First-principles data

Formula  Symmetry  experiment  Theory  Result
NiTi2Te4  C2/m, monoclinic  -  r²SCAN+rVV10  density 6.92 g/cm³; energy above competing phases 76 meV/atom; cohesive energy 4.20 eV/atom; states at Fermi level 0.44 per eV per atom
covellite CuS  P63/mmc  density 4.76 g/cm³, cohesive energy 670.2 kJ/mol (298.15 K, atomisation enthalpy at 298 K)  r²SCAN+rVV10  density 4.80 g/cm³; energy above competing phases 8 meV/atom; cohesive energy 3.89 eV/atom; states at Fermi level 0.27 per eV per atom
delafossite copper aluminum oxide  R-3m, rhombohedral  density 5.06 g/cm³ (delafossite)  r²SCAN+rVV10  density 5.18 g/cm³; energy above competing phases -20 meV/atom; cohesive energy 5.72 eV/atom
ScRh2H3  Imm2, orthorhombic  -  r²SCAN  density 7.28 g/cm³; cohesive energy 4.08 eV/atom; states at Fermi level 0.278 per eV per atom
RuBe2  Fd-3m  -  r²SCAN  density 6.94 g/cm³; energy above competing phases 72 meV/atom; cohesive energy 4.99 eV/atom; states at Fermi level 0.38 per eV per atom
bismuth antimonide (BiSb)  R-3m, rhombohedral  density 8.392 g/cm³ (284.15 K, specific gravity of Bi-Sb alloy)  r²SCAN+rVV10  density 8.27 g/cm³; energy above competing phases 28 meV/atom; cohesive energy 2.66 eV/atom; states at Fermi level 0.08 per eV per atom
bismuthyl nitrate (BiO(NO3))  Aem2, orthorhombic  BiO(NO3) (phase not stated): density 4.93 g/cm³ (298 K)  vdW-DF-cx  density 5.72 g/cm³; energy above competing phases 32 meV/atom
HgZn(SeCN)4  I-4, tetragonal  -  r²SCAN  density 3.66 g/cm³; energy above competing phases 347 meV/atom; cohesive energy 4.22 eV/atom
Rb2PdI2Br4  I4/mmm  -  r²SCAN+rVV10  density 4.70 g/cm³; energy above competing phases 6 meV/atom; cohesive energy 2.72 eV/atom
Li6Zn5Si2  R3m, rhombohedral  -  r²SCAN+rVV10  density 4.03 g/cm³; cohesive energy 2.38 eV/atom; states at Fermi level 0.13 per eV per atom
Tl2AgGaF6  Fm-3m, cubic  -  r²SCAN  density 7.31 g/cm³; energy above competing phases -22 meV/atom; cohesive energy 3.75 eV/atom
C15 LaPt2  Fd-3m  -  r²SCAN  density 14.68 g/cm³; energy above competing phases 10 meV/atom; cohesive energy 6.25 eV/atom; states at Fermi level 0.30 per eV per atom
Ca4In5N4  I4/mmm  -  r²SCAN+rVV10  density 5.42 g/cm³; cohesive energy 3.83 eV/atom; states at Fermi level 0.158 per eV per atom
La4CuTe8  Pm  -  r²SCAN+rVV10  density 6.45 g/cm³; energy above competing phases 34 meV/atom; cohesive energy 4.64 eV/atom; states at Fermi level 0.07 per eV per atom
LaRh3Ga2  P6/mmm, hexagonal  -  GGA-PBEsol  density 9.48 g/cm³; states at Fermi level 0.57 per eV per atom
Ga2Hf5N3  R-3m, rhombohedral  -  r²SCAN  density 12.22 g/cm³; energy above competing phases 49 meV/atom; cohesive energy 6.53 eV/atom; states at Fermi level 0.30 per eV per atom